Simulation summary

Formula & Symmetry & System & Method & Vacancy-induced change in total magnetic moment [Bohr magnetons] \\
\hline
Ni$_{6}$Pt$_{5}$ & P1 & neutral Ni monovacancy (VNi) & r2SCAN & -0.85 \\
Cs$_{8}$Cr$_{3}$TeO$_{16}$ & Pm & neutral O monovacancy (VO) & r²SCAN+U & 0.00 \\